Simulation summary

Formula; Space group; Case; Functional; Remark; Result
rhombohedral CsK2Au3Sb2; R-3m; -; DFT (r2SCAN); -; ε_∞ (r2SCAN) 8.92
rhombohedral NiCO3; R-3c; -; r²SCAN+U; -; "elastic shear modulus 77 GPa; Young's modulus (Y) 197 GPa"
monoclinic I2O5; P2_1; -; hybrid DFT (HSE06); -; calculated VBM–CBM gap 3.76 eV
tetragonal LiAgCoF6; P4_2nm; -; DFT (r2SCAN); -; enthalpy of formation -2.10 eV atom⁻¹
orthorhombic K2SiO3; Cmc2_1; -; DFT-PBE; -; calculated lowest direct bandgap 3.84 eV
Cs2Mn3F8; P-3m1; -; r²SCAN+U; -; calculated VBM–CBM gap 4.17 eV
tetragonal ZrTa6Nb2S; P4/nmm; non-spin-polarized; DFT-PBE; -; enthalpy of formation -0.28 eV atom⁻¹
tetragonal MnB2O4; I-4; start: r²SCAN; spin-polarised G0W0@r²SCAN (with PBE+U's spin-orbit coupling added); -; "G0W0 quasiparticle band gap including spin-orbit coupling (r2SCAN starting point) 6.84 eV; energy separation between spin-up and spin-down conduction band minima from single-shot GW on r2SCAN with SOC 0.00 eV; spin-orbit-corrected offset of the lowest empty d level above E_C in single-shot GW starting from r2SCAN 0.00 eV"
TaSi2N4; P63/mmc; -; DFT-PBE; -; enthalpy of formation -0.98 eV atom⁻¹
cubic Co2MnIn; Fm-3m; -; DFT (r2SCAN); the magnetic order is undecided; "largest site-resolved magnetic moment 3.64 μ_B; saturation magnetization 0.00 T; unsigned degree of spin polarisation at E_F 0.0 %; min(E_non-FM) − E_FM -2 meV per magnetic atom"
Ba2CoO4; P-3m1; -; r²SCAN+U; -; crystal density 5.18 g/cm^3
cubic BaSrGdNbO6; F-43m; -; DFT (r2SCAN); the magnetic order is undecided; magnetization M 0.70 μB/atom